AgBiS2O8 [R-3] / r²SCAN / formation energy -1.3 eV/atom
Ag3CuBa2Sb4 [P-4m2] / r2SCAN+rVV10 / formation energy -0.5 eV/atom
AlIn5Rh6 [Cmmm] / r²SCAN / formation energy -0.6 eV/atom
CeTlCsBr6 [P-31c] / r2SCAN+rVV10 / formation energy -1.6 eV/atom